First-principles data

HSE06 run on ordered Cd₀.₈Zn₀.₂S₀.₆Se₀.₄ (010) (space group Cm, No. 8), 8.2 Å film finished: mean nearest-neighbour (NN) spacing = 2.446 Å, height difference between the highest and lowest nuclei in the film = 6.916 Å, minimum nearest-neighbour distance = 2.280 Å
PBEsol run on PbMn2O6 (space group P-31m), (11-20) surface, 4.9 Å film (remark: not the ground state) finished: mean nearest-neighbour (NN) spacing = 1.776 Å, height difference between the highest and lowest nuclei in the film = 4.534 Å, minimum nearest-neighbour distance = 1.639 Å
HSE06 run on AsSbSnZn (010) (space group Cc, No. 9), 8.6 Å film finished: mean nearest-neighbour (NN) spacing = 2.555 Å, height difference between the highest and lowest nuclei in the film = 7.058 Å, minimum nearest-neighbour distance = 2.444 Å
r2SCAN run on CuPt₂W (110) (space group P4/mmm, No. 123), 7.8 Å film finished: mean nearest-neighbour (NN) spacing = 2.654 Å, height difference between the highest and lowest nuclei in the film = 5.914 Å, minimum nearest-neighbour distance = 2.651 Å